DFT results

Within r2SCAN+rVV10, CuGaS2(110)/Y3TaO7(100) is found to have a work of separation of 0.885 J/m², a shortest distance across of 1.85 Å and an interface dipole of 1.85 eV.
CoNi [Pmma] was studied in r2SCAN, where its largest atomic moment equals 2.04 μB, its magnetisation equals 1.45 T, its size of the spin polarisation at Fermi level equals 52 % and its lead of parallel spins over the best other order equals 102 meV per magnetic atom. As measured, Co0.5Ni0.5 (alloy, Fm-3m) has a saturation moment per atom of 1.14 μB. As measured, CoNi (Fm-3m) has an ordered moment of 1.8 μB (for Co, neutron diffraction).
Fm-3m MgO(100) on P4/nmm AgLaOS(102) was studied in r2SCAN+rVV10, where its work of separation equals 0.824 J/m², its shortest distance across equals 2.06 Å and its interface dipole equals -0.634 eV.
Within r2SCAN, L12 Ni3Ge [Pm-3m] is found to have a volume of 11.0 Å³/atom.
Ta(110) on Al-ended Ti2AlN(0001) (211 MAX structure) was studied in r2SCAN+rVV10, where its work of separation equals 4.07 J/m², its work of adhesion (at most twice the metal's surface energy) equals 4.07 J/m², its contact angle equals 64.9 degrees and its spacing equals 2.24 Å.
chalcopyrite As2BeGe was studied in r2SCAN, where its shear modulus equals 58 GPa and its Young's modulus equals 140 GPa.
Within r2SCAN+rVV10 with HSE06 band edges, AgGaTe2(110) on an AgAlTe2(110) substrate is found to have a valence offset (film less substrate) of 0.281 eV and a conduction offset (film less substrate) of -0.623 eV.
LiCl(100)/HfO2(001) [Pbca], lattice match 2 was studied in r2SCAN+rVV10, where its work of separation equals 0.905 J/m², its shortest distance across equals 1.87 Å and its interface dipole equals -1.32 eV.